First-principles data

Q: What does MACE-MPA-0 (machine-learned potential) give for Nb2RuAg (P4/mmm)?
A: The minimum optical phonon frequency ω_min at the Γ point (imaginary modes negative) is 67.30 cm⁻¹.

Task: estimate the PBE0@PBE result for Rb2SnBrClI4 (I4mm).
Answer: calculated minimum vertical band gap 1.973 eV

Task: estimate the DFT (PBE) result for Ti3W4 (Fmmm) (under uniaxial strain of -1.6% in the [001] direction).
Answer: mean density of states in a window of roughly ±0.2 eV centred on EF 1.203 states/eV per atom, strain energy per atom 2.596 meV atom⁻¹ and uniaxial stress (tension positive) -3.107 GPa

Q: What does DFT (PBE) give for Ta2VO6 (P-421m)?
A: The ρ_calc is 8.009 g/cm3, the mean nearest-neighbour (NN) spacing is 1.962 angstrom, the lattice parameter a is 4.790 angstrom and the lattice constant c is 9.197 angstrom.